According to hybrid DFT (HSE06), Cd3Zn3SeTe5 in P3m1 (at 0.5 GPa) has a lattice constant a of 4.412 Å, a lattice constant c of 21.91 Å, a density of 5.622 g/cm³, a mean distance to the nearest neighbour of 2.677 Å, a shortest distance from Se to its first shell of neighbours of 2.470 Å and a longest distance from Se to its first shell of neighbours of 2.630 Å.